{"formula": "film of tetragonal WSi2(001) on anti-bixbyite Mg3P2(110)", "xc": "r²SCAN+rVV10 with HSE06 band edges", "remark": "this method failed a lab check: a barrier's change between two metals on one substrate", "Schottky barrier Φn [eV]": 0.78, "Schottky barrier Φp [eV]": 1.45}
{"formula": "crystalline AuNi on amorphous ZrO2 with 4.5 O/nm² between them", "xc": "r²SCAN with HSE06 band edges", "remark": "a learned potential made the glass; doubtful", "Schottky barrier Φp [eV]": 2.356}